Simulation summary

compound	symmetry	case	functional	remark	result
orthorhombic ordered Cd0.2Zn0.8S0.6Te0.4	Imm2, #44	-	PBEsol	-	electron effective mass 0.11 m₀
cubic Tl2SnCl6	Fm-3m, #225	biaxially strained by +0.75% in the (001) plane	PBEsol	without LO-TO splitting	highest optical phonon frequency at Γ 306 1/cm
tetragonal Fe3CoNi12	P4/mmm, #123	-	PBEsol	-	E_form -0.05 eV/atom
tetragonal La2SiO2	I4/mmm, #139	-	HSE06	-	lowest optical-branch frequency at the BZ center (negative for an imaginary mode) 107.8 1/cm
tetragonal CrPt4	I4/m, #87	-	MS0	not the ground state	electronic density of states near the Fermi level (within about 0.2 eV) 1.248 states/eV per atom; spin polarization near the Fermi level 5.95 %; largest local magnetic moment (spin contribution) 2.484 μB
GeSeS	P-4m2	-	rev-vdW-DF2	doubtful: the cell is unstable against strain in DFT	stiffness matrix element C44 10.52 GPa; Poisson's ratio (Hill) 0.302
orthorhombic WIr2Co	Ama2, #40	-	HSE06	doubtful	energy difference ΔE with respect to the Amm2 phase 7.26 meV/atom
Zr4C2SbS	P-6m2	-	r2SCAN	-	atomic volume 16.8 Å3/atom
tetragonal CaFePdGe2	I-4m2, #119	-	PBEsol	not the ground state	lowest optical-branch frequency at the BZ center (negative for an imaginary mode) 105.5 1/cm
tetragonal Mg2TiPb	P4/mmm, #123	in the Mg2TiHg lattice	MACE-MPA-0 (machine-learned potential)	-	bulk elastic modulus 73 GPa
orthorhombic Zr4P3O	Cmmm, #65	-	r2SCAN	-	computed energy band gap 0.00 eV
monoclinic Ru2CuAl6	C2/m, #12	-	SevenNet-l3i5 (machine-learned potential)	doubtful: it relaxed to a cell whose proportions differ from the given one's by over 8%	atomic volume 14.0 Å3/atom
rhombohedral Sc4PdCu2Ga	R-3m, #166	biaxially strained by +1% in the (11-20) plane	MS-B86bl	-	electronic density of states near the Fermi level (within about 0.2 eV) 0.678 states/eV per atom
orthorhombic Ge2Te	Cmcm, #63	-	HSE12s	-	electronic density of states near the Fermi level (within about 0.2 eV) 0.071 states/eV per atom
rhombohedral ordered Cd0.75Zn0.25S0.25Te0.75	R3m, #160	-	r2SCANh	-	computed energy band gap 1.23 eV
MnPt6In	P4/mmm	-	SevenNet-0 (machine-learned potential)	without LO-TO splitting	highest optical phonon frequency at Γ 170 1/cm